DFT results

r2SCAN shifted to the HSE06 gap predicts that trigonal WSnPbO6 (space group P-31c, No. 163) has a refractive index perpendicular to the c axis at 589 nm of 2.32 and a refractive index along the c axis at 589 nm of 2.31. r2SCAN+U predicts that monoclinic MnCoAsO6 (space group C2/c, No. 15) has an E(VB) − E(VB−1) in the spin channel of the valence-band maximum of 0.03 eV. r2SCAN+U gives rhombohedral FeSn3P6O24 (space group R3, No. 146) a magnetization M of 0.2 μ_B/atom. r²SCAN gives hexagonal LaHSe (space group P63/mmc, No. 194) a H quadrupolar coupling magnitude of 0.026 MHz, a highest NQR transition frequency for H of 0.019 MHz, a Vzz at the Se nucleus of 2.77 ×10²¹ V/m² and a η of the EFG at Se of 0.00. r²SCAN gives Ca2Bi2O2S3 (space group C2/m) a Bi quadrupolar coupling magnitude of 261 MHz, a highest NQR transition frequency for Bi of 43.3 MHz, a Vzz at the O nucleus of 7.06 ×10²¹ V/m², a η of the EFG at O of 0.15, an O quadrupolar coupling magnitude of 4.37 MHz and a highest NQR transition frequency for O of 1.30 MHz. r²SCAN predicts that Hf6NiGa2 (space group P-62m) has an interband ε2 averaged over 800–2500 nm of 27. r²SCAN gives cubic Cd3SrRb4F12 (space group Im-3m, No. 229) an energy above the ground-state hull of 27 meV/atom, a crystal binding energy relative to isolated atoms of 3.86 eV atom⁻¹ and a calculated density of 4.56 g/cm3. r²SCAN predicts that cubic RbB6 (rubidium hexaboride) (space group Pm-3m, No. 221) has a shortest B–B distance of 1.71 Å and a shortest Rb–B bond length of 3.13 Å. r²SCAN gives orthorhombic Zn4AuAgLa2 (space group Amm2, No. 38) a volume of 21 Å³ per atom. r²SCAN predicts that monoclinic RuAg2O4 (space group C2/m, No. 12) has an electronic DOS at the Fermi energy of 0.25 per eV per atom. r²SCAN gives HfNiPt (space group P4/nmm) a Bader partial charge averaged over Hf sites of 1.88 e, a Bader partial charge averaged over Ni sites of -0.16 e and a Bader partial charge averaged over Pt sites of -1.72 e. HSE predicts that monoclinic SnHf3O8 (space group P2, No. 3) has a computed band-gap energy of 5.5 eV. r2SCAN+rVV10 predicts that orthorhombic Sr3GeO (space group Imma, No. 74) has a mh* (∥ c) of 0.14 m_0, an effective hole mass parallel to a of 0.19 m_0 and a hole effective mass along the b axis of 0.31 m_0. r²SCAN gives CaMg4Ga2 (space group Cmmm) an unscreened plasma energy of the conduction electrons of 5.75 eV, an unscreened plasma energy (minimum over polarisation directions) of 5.27 eV, a lowest plasmon excitation energy of 11.92 eV, a localised surface plasmon Q factor (−ε1/ε2) for 633 nm light of 0.54, an absorptance averaged over the solar spectrum in the opaque limit of 31 % and a luminous transmittance of a 10 nm thick film of 21 %. r²SCAN gives tetragonal Ga5MnSc2 (space group I4/mmm, No. 139) (remark: metallic, and in good metals electrons carry most of the heat) a B/G of 1.40, a longitudinal elastic wave velocity (vl) of 5.26 km/s, a transverse wave speed cT of 3.18 km/s, a Debye sound velocity vD of 3.52 km/s, a Debye temperature θD of 408 K and a minimum lattice thermal conductivity κ_min of 0.98 W m-1 K-1. r2SCAN + spin-orbit coupling gives TlCdBr3 (space group Pnma) a spin-orbit-induced spin splitting in the valence band of 0.00 meV, a valence-band spin-splitting coefficient α of 0.00 eV Å, a conduction-electron spin splitting of 0.00 meV and a conduction-band spin-splitting coefficient α of 0.00 eV Å.